Q: What does r2SCAN give for cubic AsPtY [F-43m]?
A: The cell volume per atom is 21.7 Å³/atom.